Calculated properties

PbFCl-type NdSF(001)/cubic BaTe(100) | r²SCAN+rVV10 with HSE06 band edges (remark: 4f levels left out) | valence offset (film less substrate): -1.91 eV | conduction offset (film less substrate): -1.90 eV
cubic Y2O3(110)/rhombohedral MgTiO3(10-14) | r²SCAN+rVV10 with HSE06 band edges | valence offset (film less substrate): 0.794 eV | conduction offset (film less substrate): 1.21 eV